| Crystal | Space group | Case | Functional | Remark | Result |
|---|---|---|---|---|---|
| LaNiO₃ | Imma | neutral lanthanum-site vacancy (V_{La}), 40-atom host supercell | r2SCAN meta-GGA | - | average outward displacement of the defect's nearest neighbors 0.154 angstrom; largest atomic shift in the host crystal 0.341 angstrom |
| ZrTi₂Te₆ | P3̄1m | - | PBEsol+DMFT | - | maximum PM-phase persistent d-shell moment 0.119 Bohr magnetons; instantaneous d-shell moment (maximum over sites) 1.532 Bohr magnetons; mass enhancement factor 1.119 |
| Nb₅WPtAl | Pmm2 | - | BEEF-vdW | - | E_form -0.24 eV atom⁻¹ |
| Mg₂ZrTiO₆ | P4mm | indium-for-titanium substitution (In_{Ti}), sublattice concentration 1/4 | SCAN+rVV10 | doubtful: it includes the strain energy of another functional's geometry | ΔE_sub 7.69 eV |